First-principles data

At the r²SCAN+rVV10 level, a neutral Te atom on Ge's site in clean Ge(001)-2×1 (1.28 nm² cell) (remark: this method missed its lab check; includes a rearrangement of the surface; may include the trapping of the dopant's carrier; the dopant has lost some of that site's bonds) shows an E_seg(9→4), site below a dimer row, negative = favourable of -1.03 eV. According to RPBE//r²SCAN+rVV10, a neutral S atom on Si's site in clean germanium-terminated silicon (001) surface, 2×1 (periodic surface cell, 2.36 nm²) (remark: r2SCAN+rVV10 missed its lab check; includes a rearrangement of the surface; may include the trapping of the dopant's carrier) has an E_seg(9→4), site below a dimer row, negative = favourable of -1.22 eV.